DFT results

| Crystal | Symmetry | System | Method | Remark | Result | experiment |
|---|---|---|---|---|---|---|
| monoclinic InAlN2 | Cm, monoclinic | neutral missing Al atom (site 2 of 3), 36-atom host supercell | GGA-PBEsol | doubtful | largest single-site spin moment (m_max) 0.455 μB | - |
| tetragonal In2AlNSb2(100) | I-4m2, tetragonal | 8.2 Å thick film | GGA-PBEsol | - | WF 4.2 eV | - |
| trigonal Ca2Zn2S3Se(11-20) | P3m1, trigonal | 8.3 Å thick film | r²SCAN | - | E_vac − E_CBM 2.5 eV | - |
| monoclinic In2Ga2AlAs5(010) | Cm, monoclinic | 4.1 Å thick film | SCAN | - | E_vac − E_CBM 3.7 eV | - |
| Fe2C | Pnnm | - | GGA-PBE | - | density of electronic states g(E) within roughly 0.2 eV on either side of the Fermi level 0.772 states/eV per atom; spin polarisation of the electronic states near the Fermi level -52.89 %; largest single-site spin moment (m_max) 1.609 μB | - |
| orthorhombic SiSeS | Ima2, orthorhombic | - | PBE+D3(BJ) | - | density ρ 3.011 g/cm³; average nearest-neighbor distance 2.195 Å; a 5.669 Å; lattice parameter b 5.591 Å; c lattice constant 9.681 Å; average bond length from Se to its 2 closest atoms 2.286 Å | SiSeS (phase not stated): density 2.67 g/cm³ (orthorhombic, shock-synthesised, X-ray density) |
| rhombohedral ZnSiN2 | R3m, rhombohedral | In substituting for Zn, at a (0001) biaxial strain of -1% (ordered structure's axes), site fraction 1/7 | GGA-PBE | - | a 3.055 Å; c lattice constant 16.01 Å; average nearest-neighbor distance at the 4-coordinate dopant site 2.102 Å; lattice volume change on a per-atom basis 1.550 % | - |
| tetragonal ZnCdS2 | P-4m2, tetragonal | - | Stillinger-Weber (force field) | - | elastic-constant Debye temperature TD 321.4 K | - |
| monoclinic Ni8Ge5Si3 | Pm, monoclinic | - | SevenNet-0 (machine-learned potential) | - | volume 13 Å³/atom | - |
| rhombohedral Zn5S3Se2(11-20) | R3m, rhombohedral | 7.7 Å thick film | GGA-PBEsol | - | average nearest-neighbor distance 2.293 Å; film thickness measured between the outermost atomic centers 6.345 Å; min. internuclear distance 2.241 Å | - |
| rutile TiO2(100) | - | 11.6 Å thick film | WC | doubtful: it includes the strain energy of another functional's geometry | surface energy γ 0.9 J/m2 | TiO2 (rutile, P42/mnm): mean surface energy 2.2 J/m² (surface enthalpy) |
| orthorhombic Ta2Mo(001) | Fmmm, orthorhombic | 13.6 Å thick film | PW91 | - | density of electronic states g(E) within roughly 0.2 eV on either side of the Fermi level 0.988 states/eV per atom | - |
| hexagonal TaNbN2(11-20) | P-6m2, hexagonal | 5.9 Å thick film | LDA | doubtful: it includes the strain energy of another functional's geometry | surface energy γ 3.2 J/m2 | - |
| trigonal Mo2SSe3 | P3m1, trigonal | Re substituting for Mo (next to 6 Se), 1 out of 8 | PBE+D3(BJ) | - | calculated width of the largest electronic gap close to EF 0.528 eV; calculated highest occupied to lowest unoccupied eigenvalue gap 0.000 eV | - |
| cubic LaB6 | Pm-3m, cubic | Al substituting for B, 1 out of 24 | GGA-PBEsol | - | a 4.207 Å; average nearest-neighbor distance at the 5-coordinate dopant site 1.998 Å; lattice volume change on a per-atom basis 5.590 % | - |
| rhombohedral Ga3PO7 | R3m, rhombohedral | - | r²SCAN | - | a 7.904 Å; c lattice constant 6.739 Å | a = 7.885, c = 6.727 Å (trigonal) |
| orthorhombic Ge2SSe | Pmn2_1, orthorhombic | - | rev-vdW-DF2 | - | incompressibility 30 GPa | - |
| Si-II(001) | - | 4.0 Å thick film | LDA | - | WF 4.2 eV | Si (Fd-3m): work function 4.85 eV (single crystal, (001) face, 2x1 reconstructed clean surface) |
| orthorhombic ZrSi2(110) | Cmcm, orthorhombic | 7.1 Å thick film | GGA-PBE | - | WF 3.1 eV | ZrSi2 (Cmcm): work function 4.1 eV |
| rhombohedral Ni4GeSi3 | R3, rhombohedral | Fe substituting for Ni (next to 1 Ge, 6 Ni and 6 Si), 12.5% Fe doping | r²SCAN | - | density of electronic states g(E) within roughly 0.4 eV on either side of the Fermi level 0.328 states/eV per atom | - |
| In2AsSb | P3m1 | - | GGA-PBE | - | a 4.524 Å; c lattice constant 7.448 Å; density ρ 5.362 g/cm³; average nearest-neighbor distance 2.733 Å; average bond length from As to its 4 closest atoms 2.726 Å | - |
| monoclinic PbSnI4 | P2/m, monoclinic | two-dimensional structure, number of layers: 3 | HSE06@PBE | - | calculated lowest direct band-gap energy E_dir 2.647 eV | - |
| cubic CsO4Cl(001) | - | 16.2 Å thick film | r²SCAN | - | E_vac − E_CBM 1.2 eV | - |
| ZnO | - | (10-10) surface slab, ca. 14 Å thick, outermost zinc exchanged for nickel | r²SCAN | - | ionization potential (IP) 5.7 eV | - |